Calculated properties

r²SCAN gives Sc6Ge2BiTe3 (C2/m) an unscreened free-carrier plasma energy ħω_p of 2.73 eV, a minimum unscreened ħω_p over polarizations of 2.48 eV, a lowest plasmon frequency of 16.18 eV, an onset of interband transitions of 0.58 eV, a fraction of incident sunlight absorbed by an opaque specimen of 58 % and a visible light transmittance of a 10 nm film of 35 %.